Calculated properties

## SrPtZn intermetallic (P4/nmm, tetragonal), (100) slab, 4.3 Å thin film
r²SCAN+SOC results
vacuum work function: 2.62 eV

## Ag2AuIn intermetallic (P3m1, trigonal), (11-20) slab, 7.5 Å thin film
r2SCAN results
vacuum work function: 4.26 eV

## Au6Ag5In intermetallic (Immm, orthorhombic), (001) slab, 6.1 Å thin film
PBEsol results
remark: doubtful
vacuum work function: 4.84 eV

## LiO3 (lithium oxide) (Imm2, orthorhombic), (100) slab, 4.1 Å thin film
r²SCAN+rVV10 results
vacuum work function: 5.36 eV

## Ru2PtGa3 intermetallic, (010) thin film, roughly 13 Å in thickness, corresponding to a {110} face of the cubic parent
rMS-RPBEl results
vacuum work function: 4.59 eV

## MnRuNiAl intermetallic (F-43m, cubic), (110) slab, 6.2 Å thin film
SOGGA results
vacuum work function: 4.64 eV

## Ni5AsTe2 (I4/mmm, tetragonal), ultrathin sheet, layer count 2
r²SCAN+rVV10 results
vacuum work function: 4.30 eV

## BaYZn2Ge2 (barium yttrium zinc germanide) (P-3m1, trigonal), (11-20) slab, 8.5 Å thin film
PBEsol results
vacuum work function: 3.41 eV